amorphous HfO2 surface bearing 6.7 OH groups per nm², reaction O-H* + Y(MeCp)3 → O-Y(MeCp)2* + MeCpH (Y(MeCp)3 = tris(methylcyclopentadienyl)yttrium) at a full inhibitor layer of (dimethylamino)trimethylsilane (bound by SiMe3(NMe2) + H* → SiC3H9* + C2H7N; 2.5 per nm²), 1.19 nm² cell, gas at 10 Pa | transition-state theory on ωB97M-V//r2SCAN+rVV10 (remark: not checked against measurements; a surface atom is drawn up, over an unknown barrier; an unconfirmed saddle; one patch of a glass that a learned potential made; with estimated vibrations) | log10 of the net turnover frequency in s⁻¹ at 150 °C, neglecting competing reactions -21.8 | log10 of the net turnover frequency in s⁻¹ at 250 °C, neglecting competing reactions -18.3 | log10 of the net turnover frequency in s⁻¹ at 350 °C, neglecting competing reactions -15.8